Simulation summary

GGA-PBE predicts that Fe5O8Zn [#216] (-2.4% [110] uniaxial strain) (remark: doubtful) has an electronic density of states near the Fermi level (within about 0.4 eV) of 0.520 states/eV per atom.

GGA-PBEsol gives NiSc3Si3 [#12] an electronic density of states near the Fermi level (within about 0.4 eV) of 0.575 states/eV per atom.